Simulation summary

When trigonal Pb2Cd3SnS6 (lead cadmium tin sulfide) (space group P3m1, trigonal) (constrained to the Pb2Cd3SnSe6 lattice) is calculated with DFT-r2SCAN, the average nearest-neighbor distance is 2.744 Å and the mean distance between the sulfur site and the 6 closest atoms is 2.975 Å.
We ran HSE06+D3 on rhombohedral Bi2Se2Te (space group R3m, rhombohedral) ((0001) biaxial strain, ε_∥ = +3%, ε_⊥ = 0) and found that its average nearest-neighbor distance is 2.992 Å, its d_min(Se–first shell) is 2.890 Å and its maximum distance from Se to its first-shell neighbors is 3.125 Å.